Calculated properties

Q: What does r2SCAN meta-GGA give for PbPdLi in P63/mmc, no. 194?
A: The volume is 18.8 A^3/atom.

Task: estimate the r2SCAN+rVV10 result for titanium(IV) telluride in P63mc, no. 186.
Answer: CIELAB lightness 65, colour parameter a* -3, color parameter b* -2 and metric chroma C*ab 4

Task: estimate the r2SCAN meta-GGA result for yttrium ultraphosphate in C2/c, no. 15.
Answer: K0 62 GPa

Q: What does r2SCAN meta-GGA give for GaCuIrMg in F-43m, no. 216?
A: The N_5d(EF) of Ir in states/(eV·Ir atom) is 0.58, the N_3d(EF) of Cu in states/(eV·Cu atom) is 0.11, the N_4s(EF) of Ga in states/(eV·Ga atom) is 0.061 and the N_4p(EF) of Ga in states/(eV·Ga atom) is 0.40.

Q: What does r2SCAN meta-GGA give for AuY4PSe2 in P2/m, no. 10?
A: The K0 is 78 GPa.

Task: estimate the r2SCAN+U result for MnK2PO3F4 in P21/c, no. 14.
Answer: formation enthalpy -2.79 eV per atom

Task: estimate the r2SCAN meta-GGA result for ZnPd5Sc2 in Pbam, no. 55.
Answer: formation enthalpy -0.89 eV per atom

Task: estimate the r2SCAN meta-GGA result for PdLa2P2 in P63/mmc, no. 194.
Answer: elastic stiffness C11 154 GPa, elastic stiffness C12 71.7 GPa, elastic stiffness C13 64.6 GPa, elastic stiffness C33 136 GPa and elastic stiffness C44 49.7 GPa

Task: estimate the HSE06 hybrid DFT result for BiMnO4 in Cmcm.
Answer: largest unsigned sphere-projected magnetic moment among manganese sites 1.58 μ_B

Task: estimate the r2SCAN meta-GGA result for Zn3Ir4Zr2 in C2/m, no. 12.
Answer: resistivity × MFP, worst axis 28.0 ×10⁻¹⁶ Ω m²

Q: What does r2SCAN meta-GGA give for YMnRhSi2 in I-4m2?
A: The average Bader charge of Y is 1.72 e, the average Bader charge of Mn is 0.48 e, the average Bader charge of Rh is -1.17 e and the average Bader charge of Si is -0.51 e.

Q: What does r2SCAN meta-GGA give for Na2YWO8P in Ibca, no. 73?
A: The average Bader charge of Na is 0.91 e, the average Bader charge of Y is 2.32 e, the average Bader charge of W is 2.94 e, the average Bader charge of P is 3.88 e and the average Bader charge of O is -1.37 e.

Q: What does r2SCAN+U+rVV10 give for Fe2CuCl8 in C2/m, no. 12?
A: The n(Cu 3d) per atom summed over filled states is 9.3, the DOS-weighted average of E − E_VBM over occupied Cu 3d states is -3.49 eV, the n(Fe 3d) per atom summed over filled states is 5.8, the DOS-weighted average of E − E_VBM over occupied Fe 3d states is -5.39 eV, the n(Cl 3p) per atom summed over filled states is 5.5 and the DOS-weighted average of E − E_VBM over occupied Cl 3p states is -1.78 eV.

Q: What does r2SCAN meta-GGA give for AgLiKF6 in C2, no. 5?
A: The μ0M is 0.083 T.

Task: estimate the r2SCAN meta-GGA result for Pt2Co5 in C2/m, no. 12.
Answer: N_3d(EF) of Co in states/(eV·Co atom) 0.85 and N_5d(EF) of Pt in states/(eV·Pt atom) 0.31

Task: estimate the r2SCAN shifted to the HSE06 gap result for In2AuS3Cl in R-3m, no. 166.
Answer: long-wavelength refractive index 2.69, high-frequency dielectric constant ε∞ 7.21, 589 nm refractive index 2.82, long-wavelength Δn 0.372, optical anisotropy Δn (589 nm) 0.289 and E_onset (direct absorption, α = 1/μm) 1.16 eV